compound  space group  case  theory  result
Heusler Co2MnGa  Fm-3m  uniaxial strain ∥ [111]: +4.5%  PBEsol+DMFT  largest paramagnetic-state d-shell local moment at long times 3.352 μB; instantaneous d-shell moment (maximum over sites) 3.552 μB
CoNiP  P4/nmm  -  PBEsol+DMFT  largest paramagnetic-state d-shell local moment at long times 0.057 μB; instantaneous d-shell moment (maximum over sites) 1.356 μB; mass enhancement factor 1.328
cubic BaFeO3  Pm-3m  +2.4% biaxial strain in the (111) plane  PBEsol+DMFT  largest paramagnetic-state d-shell local moment at long times 3.860 μB; instantaneous d-shell moment (maximum over sites) 4.009 μB
VMoO2  R-3m  -  PBEsol+DMFT  largest paramagnetic-state d-shell local moment at long times 0.531 μB; instantaneous d-shell moment (maximum over sites) 1.790 μB; mass enhancement factor 1.571
VSn  I4/mmm  -  PBEsol+DMFT  largest paramagnetic-state d-shell local moment at long times 0.267 μB; instantaneous d-shell moment (maximum over sites) 1.905 μB; mass enhancement factor 1.290
WVN  C2/m  -  PBEsol+DMFT  largest paramagnetic-state d-shell local moment at long times 0.206 μB; instantaneous d-shell moment (maximum over sites) 1.798 μB; mass enhancement factor 1.224
NbO2  C2/m  -  PBEsol+DMFT  largest paramagnetic-state d-shell local moment at long times 0.133 μB; instantaneous d-shell moment (maximum over sites) 1.460 μB; mass enhancement factor 1.144
Y2MoWO8  C2  -  PBEsol+DMFT  largest paramagnetic-state d-shell local moment at long times 1.706 μB; instantaneous d-shell moment (maximum over sites) 2.104 μB